First-principles data

[r2SCAN+rVV10 with independent particles and HSE06's gap] VCaLi₃N₃ (space group C2/m, monoclinic), gap: HSE06, wavelength: 589, thickness: 500: independent-particle electronic dielectric constant = 6.71
[r2SCAN+rVV10 with independent particles and HSE06's gap] AgTl₂AsS₄ (space group I4̄2m, tetragonal), gap: HSE06, wavelength: 589, thickness: 500: independent-particle electronic dielectric constant = 7.66
[r2SCAN+U with independent particles and HSE06's gap] FeMnO₂ (space group C2/m, monoclinic), gap: HSE06, wavelength: 589, thickness: 500: independent-particle electronic dielectric constant = 4.66
[r2SCAN with independent particles and HSE06's gap] BaCdAu₂C₆N₆ (space group P1, triclinic), gap: HSE06, wavelength: 589, thickness: 500: independent-particle electronic dielectric constant = 3.31
[r2SCAN with independent particles and HSE06's gap] Sr2CoH5 (space group P4/nmm), gap: HSE06, wavelength: 589, thickness: 500: independent-particle electronic dielectric constant = 6.49
[r2SCAN+rVV10 with independent particles and HSE06's gap] RbBr₃ (space group I4/mcm, tetragonal), gap: HSE06, wavelength: 589, thickness: 500: independent-particle electronic dielectric constant = 5.01
[r2SCAN with independent particles and HSE06's gap] AlBiO₃ (space group Cm, monoclinic), gap: HSE06, wavelength: 589, thickness: 500: independent-particle electronic dielectric constant = 5.04
[r2SCAN with independent particles and HSE06's gap] TiCu₂K₂Se₄ (space group P222, orthorhombic), gap: HSE06, wavelength: 589, thickness: 500: independent-particle electronic dielectric constant = 6.07
[r2SCAN+rVV10 with independent particles and HSE06's gap] Ag₂LiSbS₃ (space group Cc, monoclinic), gap: HSE06, wavelength: 589, thickness: 500: independent-particle electronic dielectric constant = 7.11
[r2SCAN with independent particles and HSE06's gap] CaPtC₂N₂ (space group C2/m, monoclinic), gap: HSE06, wavelength: 589, thickness: 500: independent-particle electronic dielectric constant = 5.98
[r2SCAN with independent particles and G0W0's gap] perovskite CaCsH₃, gap: G0W0, wavelength: 589, thickness: 500: independent-particle electronic dielectric constant = 2.76
[r2SCAN+D4 with independent particles and HSE06's gap] α-Sb₂Te₃, gap: HSE06, wavelength: 589, thickness: 500: independent-particle electronic dielectric constant = 36.30; vs experimental value: electronic permittivity 50 (in the basal plane)